DFT results

r2SCAN meta-GGA run on Ba2MnIr3O12 (R-3m) finished: total spin mag. moment incl. SO coupling = 0.74 μB per formula unit
r2SCAN+rVV10 run on Sr4Ir (Cmce) finished: total spin mag. moment incl. SO coupling = 0.26 μB per formula unit